Zn3Si2As6H4 (I-42d) | r²SCANh | theoretical E_gap 2.4 eV
PbTl4Te3 (I4/mcm), temperature: 600, bands: hse06 | Boltzmann transport with scattering in proportion to the density of states (r²SCAN's bands fitted to HSE06's, with spin-orbit coupling) | S (undoped, T = 600 K, τ⁻¹ ∝ DOS) -73 μV/K
CdPdAs (I4/mmm) | anisotropic Eliashberg theory in r²SCAN | Tc within anisotropic Migdal-Eliashberg theory at the r2SCAN level 0.0 K
BiAsO3 (Pna21) | r²SCAN+D4 | theoretical E_gap 3.4 eV
Al3BS6 (P63) | DFT (r2SCAN) | magnetic moment per atom 0.0 μB per atom
WTiBiO6 (F-43m) | DFT (r2SCAN) | variation of reflectance R with polarisation at 633 nm 0 points | avg. imaginary dielectric constant from band-to-band transitions (800–2500 nm) 4.7 | volume-normalized absorption cross-section of a small spherical particle in water, averaged over λ = 700–1350 nm 32.0 μm² per μm³ | volume-normalized absorption cross-section of a small spherical particle in water, averaged over λ = 400–700 nm 3.4 μm² per μm³
Pt3Ni3CoFe2 (C2), (001) surface | DFT (r2SCAN) | work function φ 5.1 eV
Sn2AlNaSb4 (I-4) | DFT (r2SCAN) | theoretical min. direct gap 0.22 eV
Al2V4TiC3 (R-3m) | DFT (r2SCAN) | bulk resistivity at room temperature 19 micro-ohm cm
SrSbO3 (P21/c) | DFT (r2SCAN) | density 5.97 g/cc | energy above the convex hull of competing phases 128 meV atom⁻¹ | cohesion energy 4.77 eV/atom
Ga2AlN3 (Cmc21) | DFT (r2SCAN) | density 5.22 g/cc | energy above the convex hull of competing phases 1 meV atom⁻¹ | cohesion energy 4.92 eV/atom
Hg2Mg3Sr (P6/mmm) | DFT (r2SCAN) | density 6.09 g/cc | energy above the convex hull of competing phases 32 meV atom⁻¹ | cohesion energy 1.63 eV/atom | DOS at the Fermi level 0.59 per eV per atom